Simulation summary

crystal; space group; case; method; result
Pb4S7O; P1; -; rev-vdW-DF2; density of states within about 0.4 eV of the Fermi level 0.399 states/eV per atom
fluorite-type PtSn2; -; under biaxial strain of -1.2% in the (110) plane; r²SCAN; lowest optical phonon at the zone centre (negative if imaginary) 125.2 cm⁻¹